Calculated properties

According to r2SCAN+rVV10, silicon(100) with an orthorhombic strontium zirconate (101) overlayer has a minimum distance across the interface d_min of 1.69 Å and an interface dipole Δ of -1.94 eV.